r2SCAN run on oxygen vacancy occupied by two hydrogen atoms in low-density amorphous InGaZnO4 (5.24 g/cm³) (remark: a learned potential made the glass; not checked against measurements) finished: std. dev. of ΔE_r per H over sites, vacancy filled from H2 gas, charge 0 when empty and 0 when filled, Fermi level at the conduction band minimum = 0.16 eV, std. dev. of ΔE_r per H over sites, vacancy filled from H2 gas, charge +2 when empty and 0 when filled, Fermi level at the conduction band minimum = 0.26 eV
DD-PBE0 run on two H at a single O vacancy site in amorphous In Ga Zn oxide with In, Ga and Zn in the atomic ratio 2:3:1 (remark: a learned potential made the glass; not checked against measurements) finished: std. dev. of ΔE_r per H over sites, vacancy filled from H2 gas, charge 0 when empty and 0 when filled, Fermi level at the conduction band minimum = 0.18 eV, std. dev. of ΔE_r per H over sites, vacancy filled from H2 gas, charge +2 when empty and 0 when filled, Fermi level at the conduction band minimum = 0.44 eV
HSE06 run on V_O filled by one H in amorphous In-Zn-O, In:Zn = 1:5 (remark: a learned potential made the glass; not checked against measurements) finished: std. dev. of ΔE_r per H over sites, vacancy filled from H2 gas, charge 0 when empty and +1 when filled, Fermi level at the conduction band minimum = 0.32 eV, std. dev. of ΔE_r per H over sites, vacancy filled from H2 gas, charge +2 when empty and +1 when filled, Fermi level at the conduction band minimum = 0.44 eV
HSE06 (relaxed in HSE06) run on V_O-2H complex in a-GaZnO with Ga:Zn = 2:1 (remark: a learned potential made the glass; not checked against measurements) finished: std. dev. of ΔE_r per H over sites, vacancy filled from H2 gas, charge 0 when empty and 0 when filled, Fermi level at the conduction band minimum = 0.13 eV, std. dev. of ΔE_r per H over sites, vacancy filled from H2 gas, charge +2 when empty and 0 when filled, Fermi level at the conduction band minimum = 0.21 eV
HSE06 run on two H at a single O vacancy site in amorphous In Ga Zn oxide with In, Ga and Zn in the atomic ratio 2:1:2 (remark: a learned potential made the glass; not checked against measurements) finished: std. dev. of ΔE_r per H over sites, vacancy filled from H2 gas, charge 0 when empty and 0 when filled, Fermi level at the conduction band minimum = 0.20 eV, std. dev. of ΔE_r per H over sites, vacancy filled from H2 gas, charge +2 when empty and 0 when filled, Fermi level at the conduction band minimum = 0.30 eV
DD-PBE0 run on an O vacancy holding one H in amorphous In-Zn oxide (In:Zn = 5:1) (remark: a learned potential made the glass; not checked against measurements) finished: std. dev. of ΔE_r per H over sites, vacancy filled from H2 gas, charge +2 when empty and +1 when filled, Fermi level at the conduction band minimum = 0.50 eV, std. dev. of ΔE_r per H over sites, vacancy filled from H2 gas, charge 0 when empty and +1 when filled, Fermi level at the conduction band minimum = 0.60 eV
HISS run on H_O (one H on an O site) in amorphous In-Ga-Zn oxide with In:Ga:Zn = 4:1:1 (remark: a learned potential made the glass; not checked against measurements) finished: std. dev. of ΔE_r per H over sites, vacancy filled from H2 gas, charge 0 when empty and +1 when filled, Fermi level at the conduction band minimum = 0.22 eV, std. dev. of ΔE_r per H over sites, vacancy filled from H2 gas, charge +2 when empty and +1 when filled, Fermi level at the conduction band minimum = 0.51 eV
r2SCAN run on an O vacancy holding one H in amorphous In-Sn-Zn oxide (In:Sn:Zn = 3:1:2) (remark: a learned potential made the glass; not checked against measurements) finished: std. dev. of ΔE_r per H over sites, vacancy filled from H2 gas, charge 0 when empty and +1 when filled, Fermi level at the conduction band minimum = 0.38 eV, std. dev. of ΔE_r per H over sites, vacancy filled from H2 gas, charge +2 when empty and +1 when filled, Fermi level at the conduction band minimum = 0.43 eV
r2SCAN run on V_O-2H complex in a-InZnO with In:Zn = 1:2 (remark: a learned potential made the glass; not checked against measurements) finished: std. dev. of ΔE_r per H over sites, vacancy filled from H2 gas, charge 0 when empty and 0 when filled, Fermi level at the conduction band minimum = 0.05 eV, std. dev. of ΔE_r per H over sites, vacancy filled from H2 gas, charge +2 when empty and 0 when filled, Fermi level at the conduction band minimum = 0.60 eV
HSE06 (relaxed in HSE06) run on an O vacancy holding one H in amorphous Ga-Zn oxide (Ga:Zn = 5:1) (remark: a learned potential made the glass; not checked against measurements) finished: std. dev. of ΔE_r per H over sites, vacancy filled from H2 gas, charge 0 when empty and +1 when filled, Fermi level at the conduction band minimum = 0.46 eV, std. dev. of ΔE_r per H over sites, vacancy filled from H2 gas, charge +2 when empty and +1 when filled, Fermi level at the conduction band minimum = 0.62 eV
DD-PBE0 run on an O vacancy holding one H in amorphous In-Ga oxide (In:Ga = 1:5) (remark: a learned potential made the glass; not checked against measurements) finished: std. dev. of ΔE_r per H over sites, vacancy filled from H2 gas, charge 0 when empty and +1 when filled, Fermi level at the conduction band minimum = 0.39 eV, std. dev. of ΔE_r per H over sites, vacancy filled from H2 gas, charge +2 when empty and +1 when filled, Fermi level at the conduction band minimum = 0.63 eV
HISS run on V_O-2H complex in a-InGaO with In:Ga = 3:1 (remark: a learned potential made the glass; not checked against measurements) finished: std. dev. of ΔE_r per H over sites, vacancy filled from H2 gas, charge 0 when empty and 0 when filled, Fermi level at the conduction band minimum = 0.15 eV, std. dev. of ΔE_r per H over sites, vacancy filled from H2 gas, charge +2 when empty and 0 when filled, Fermi level at the conduction band minimum = 0.36 eV